DFT results

Q: What does VASP (PBEsol with hybrid band edges) give for Al-doped 4H-SiC (10^19.55 cm⁻³) grown at 1200 °C with an anion share of 1?
A: The log10 of the free hole concentration p in cm⁻³ is 16.79, the log10 of the compensating charge concentration in cm⁻³ is 17.49 and the dopant supersaturation is 0.514 eV.